{"formula": "cubic Ag₄Te₃", "sg": "Fd3̄m", "xc": "r²SCAN+rVV10", "absorption of a small sphere in water (400 to 700 nm) [μm²/μm³]": 16, "absorption of a small sphere in water (700 to 1350 nm) [μm²/μm³]": 12}
{"formula": "orthorhombic Co₆Ge₂B", "sg": "Amm2", "xc": "DFT (r2SCAN)", "states at the Fermi level [per eV per atom]": 0.58}
{"formula": "tetragonal Ca₂Au₄Al₃Ge", "sg": "P4̄m2", "xc": "DFT (r2SCAN)", "width of hyperbolic range [eV]": 0.00, "mean interband ε2 from 800 to 2500 nm": 47}
{"formula": "monoclinic LiAc₂RhO₆", "sg": "C2/m", "xc": "DFT (r2SCAN)", "sizes of spin moments (with spin-orbit coupling, Rh) [μB]": 0.89, "net spin moment (with spin-orbit coupling) [μB per formula unit]": 1.98}